DFT results

Compound	Space group	System	Functional	Remark	Result
polar o-HfO2 co-doped with cation-site Sc (6.25%) and anion-site F (3.12%)	-	cell and ions relaxed to zero stress, single Hf30Sc2O62F2 SQS cell	DFT-LDA	not checked against measurements	computed electronic band gap (counting any defect levels) 4.3 eV
amorphous In2O3	-	In atom (neighbours O at 2.09, 2.12, 2.14, 2.17 and 2.20 Å; nearest metal In at 3.09 Å; 2.15 Å from the defect) at an O vacancy (charge +2; the missing O was bonded to 3 In; nearest metals In at 2.2 Å, In at 2.6 Å, In at 2.7 Å, In at 3.4 Å and In at 3.7 Å)	r2SCAN ΔSCF	not checked against measurements; a learned potential made the glass; includes a lasting rearrangement of the glass; without the cell's charged background, about 0.2 eV higher per unit of positive charge	ΔE_B(In 3d) with respect to the pristine-film In average 0.70 eV
PtAl	P2_13, No. 198	free-standing (100) slab, 2.19 nm thick,, 18 atomic planes, Al/Pt-terminated top and bottom, each cut 0.92 Å above the next Al/Pt plane, 300 K, J ∥ lower-σ in-plane <100> axis	r²SCAN	not checked against measurements	ballistic-limit G/W 5.42 G₀/nm; ballistic conductance per unit cross-sectional area 0.191 ×10¹⁵ S/m²; ratio of ballistic conductance per cross-sectional area to that of the bulk 0.946; fraction of bulk conductivity at the same constant scattering time 0.881
monoclinic HfO2	-	substitutional mercury impurity at the hafnium site (Hg_Hf), spin-polarized, total moment 1 μB at charge state -3 and 0 μB at charge state -4, not the lowest-energy structure but a metastable one at charge state -3	r²SCAN	one charge is never the lowest (negative U); it has rearranged away from the named sites; the host also self-traps holes; such energies were too low in their lab check	vertical emission energy for recombination of a valence band hole with the defect in charge state -4 1.82 eV; vertical absorption energy for exciting a valence band electron to the defect at charge -3 4.49 eV